Within r2SCAN meta-GGA, Si substituting for Al at the Σ3 (111)[11̄0] symmetric tilt grain boundary in IrAl with the CsCl structure (lowest-energy site, one solute atom per 0.62 nm²) is found to have a minimum Si-Ir distance from the solute of 2.43 Å, a minimum Si-Al distance from the solute of 3.05 Å, a Bader charge of the Si solute of 1.34 e and a V_Voronoi of the Si solute of 14.5 Å³.
Si substituting for Ir at the metastable form of the coincidence interface of IrAl(110) with O-terminated α-quartz SiO2(0001) (preferred site, area per solute 1.27 nm², surface cell ratio 10:6, relative rotation 0°, residual SiO₂ strain 1.4% / -0.6%) was studied in r2SCAN meta-GGA (remark: an idealized interface, with no sites tried inside the SiO2; the partner has distorted; the clean interface may be only metastable; the host has moments that may be an artifact), where its minimum Si-Ir distance from the solute equals 2.47 Å, its minimum Si-Al distance from the solute equals 2.94 Å, its Bader charge of the Si solute equals 0.89 e and its V_Voronoi of the Si solute equals 16.9 Å³.
Within r2SCAN meta-GGA, Si segregant at the Ta-terminated Ir(111)/WC-type TaN(0001) coincidence interface (preferred site, area per solute 1.02 nm², surface cell ratio 16:13, relative rotation 13.9°, residual TaN strain 2.7% / 2.7%) (remark: an idealized interface, with no sites tried inside the TaN) is found to have a minimum Si-Ir distance from the solute of 2.44 Å, a minimum Si-Ta distance from the solute of 2.63 Å, a Bader charge of the Si solute of 0.94 e and a V_Voronoi of the Si solute of 13.6 Å³.